formula  symmetry  functional  remark  result
TiPtBe2  Fm-3m  r2SCAN  the magnetic order is undecided  highest magnetic moment on any atom 0.14 Bohr magnetons; μ$_{0M}$ 0.04 T; magnitude of the spin polarisation P at the Fermi energy 84 %; FM stabilisation energy against the most favourable competing order 2.4 meV per magnetic atom
chromium vanadium oxide Cr$_{2}$VO$_{7}$  #173  r2SCAN+U  the magnetic order is undecided  highest magnetic moment on any atom 2.28 Bohr magnetons; μ$_{0M}$ 0.00 T; FM stabilisation energy against the most favourable competing order -2 meV per magnetic atom
KFeNiAs2  P4/nmm  r2SCAN  -  highest magnetic moment on any atom 2.86 Bohr magnetons; μ$_{0M}$ 0.00 T; magnitude of the spin polarisation P at the Fermi energy 0.0 %; FM stabilisation energy against the most favourable competing order -298 meV per magnetic atom
CoCrO(PO$_{4}$)  #12  r2SCAN+U  -  highest magnetic moment on any atom 2.49 Bohr magnetons; μ$_{0M}$ 0.00 T; FM stabilisation energy against the most favourable competing order -33 meV per magnetic atom
Fe(OH)Cl  P63mc  r2SCAN+rVV10  -  highest magnetic moment on any atom 3.36 Bohr magnetons; μ$_{0M}$ 0.00 T; FM stabilisation energy against the most favourable competing order -2 meV per magnetic atom
TlMnSe2  I-4m2  r2SCAN  -  highest magnetic moment on any atom 3.92 Bohr magnetons; μ$_{0M}$ 0.44 T; magnitude of the spin polarisation P at the Fermi energy 100 %; FM stabilisation energy against the most favourable competing order 18 meV per magnetic atom
calcium cobalt carbide CaCoC  #131  r2SCAN  -  highest magnetic moment on any atom 1.67 Bohr magnetons; μ$_{0M}$ 0.00 T; magnitude of the spin polarisation P at the Fermi energy 0.0 %; FM stabilisation energy against the most favourable competing order -131 meV per magnetic atom
lithium copper oxide LiCuO$_{2}$  #166  PBEsol  -  highest magnetic moment on any atom 0.91 Bohr magnetons; μ$_{0M}$ 0.00 T; FM stabilisation energy against the most favourable competing order -29 meV per magnetic atom
potassium silver nickel fluoride KAgNiF$_{5}$  #47  r2SCAN+U  -  highest magnetic moment on any atom 0.91 Bohr magnetons; μ$_{0M}$ 0.00 T; FM stabilisation energy against the most favourable competing order -83 meV per magnetic atom
SnV3N3  R-3c  r2SCAN  -  highest magnetic moment on any atom 0.44 Bohr magnetons; μ$_{0M}$ 0.00 T; magnitude of the spin polarisation P at the Fermi energy 0.0 %; FM stabilisation energy against the most favourable competing order -4.7 meV per magnetic atom
iron beryllium boride Fe$_{2}$BeB$_{2}$  #127  r2SCAN  -  highest magnetic moment on any atom 1.65 Bohr magnetons; μ$_{0M}$ 0.00 T; magnitude of the spin polarisation P at the Fermi energy 0.0 %; FM stabilisation energy against the most favourable competing order -50.3 meV per magnetic atom
rubidium manganese bromide Rb$_{2}$MnBr$_{5}$  #123  r2SCAN+U  -  highest magnetic moment on any atom 2.01 Bohr magnetons; μ$_{0M}$ 0.08 T